| Crystal | Symmetry | Case | Functional | Remark | Result |
|---|---|---|---|---|---|
| diamond cubic Si | Fd3̄m, no. 227 | V_{Si}–Te_{Si} complex, charge -1, spin 1/2, about Cs symmetry, nucleus: Si with 4 Si at 2.36 to 2.37 Å, 6.15 Å from the atom with the most spin, mean of 2 alike | PBEsol on HSE06 geometries | - | net spin on the atom (in its Voronoi cell) 0.012 electrons |
| zinc-blende Si₀.₅Ge₀.₅ | F4̄3m, no. 216 | V_{Si}–C_{Si} complex, an ordered alloy, charge -1, spin 1/2, about Cs symmetry, nucleus: Si with 4 Ge at 2.40 to 2.41 Å, 2.41 Å from the atom with the most spin, mean of 2 alike | PBEsol on HSE06 geometries | the ground state is unsure; may be spin-contaminated | net spin on the atom (in its Voronoi cell) 0.045 electrons |
| monoclinic HfO2 | P21/c | La on Hf's site next to a vacancy of O, charge -2, spin 1/2, on the O site with 3 Hf at a mean 2.08 Å, about C1 symmetry, nucleus: La with 7 O at 2.25 to 3.15 Å, part of the defect, 3.49 Å from the atom with the most spin | DD-PBE0 on HSE06 geometries | - | net spin on the atom (in its Voronoi cell) 0.028 electrons |
| 4H-SiC | P63mc | Cr on Si's site, 4H polytype, charge +1, spin 1/2, on the hexagonal site of Si, about C1 symmetry, nucleus: Si with 4 C at 1.88 to 1.90 Å, 3.1 Å from the atom with the most spin, mean of 2 alike | HSE06 | - | net spin on the atom (in its Voronoi cell) 0.010 electrons; net s spin on the atom (in its PAW sphere) 0.003 electrons; net p spin on the atom (in its PAW sphere) 0.006 electrons; net d spin on the atom (in its PAW sphere) -0.001 electrons |
| zircon-type HfSiO₄ | - | Si_{Hf} center, charge +2, spin 1, about C1 symmetry, nucleus: Hf with 8 O at 2.05 to 2.56 Å, 4.07 Å from the atom with the most spin | HSE06 | a lower, rearranged state exists | net spin on the atom (in its Voronoi cell) -0.011 electrons; net p spin on the atom (in its PAW sphere) -0.001 electrons; net d spin on the atom (in its PAW sphere) -0.010 electrons |
| α-Al₂O₃ | R3̄c, no. 167 | Hᵢ–F_{O} complex, charge -1, spin 1/2, about C1 symmetry, nucleus: F with 2 Al at 1.82 to 1.95 Å and 1 H at 2.00 Å, part of the defect, 2.87 Å from the atom with the most spin | HSE06 | this charge is never the stable one | net spin on the atom (in its Voronoi cell) 0.071 electrons; net s spin on the atom (in its PAW sphere) 0.003 electrons; net p spin on the atom (in its PAW sphere) 0.033 electrons |
| InGaZnO4 | P2/m | F on O's site next to Li on Zn's site, Ga and Zn ordered in rows, charge +1, spin 1/2, on the O site with 3 In and 1 Zn at a mean 2.12 Å, about Cs symmetry, nucleus: In with 6 O at 2.14 to 2.24 Å, 4.58 Å from the atom with the most spin, mean of 2 alike | r2SCAN on HSE06 geometries | - | net spin on the atom (in its Voronoi cell) 0.000 electrons |
| quartz (SiO₂) | P3₂21, no. 154 | Cr_{Si} center, charge -1, spin 3/2, about C2 symmetry, nucleus: Cr with 4 O at 1.83 to 1.85 Å, part of the defect and with the most spin | DD-PBE0 on HSE06 geometries | - | net spin on the atom (in its Voronoi cell) 2.781 electrons |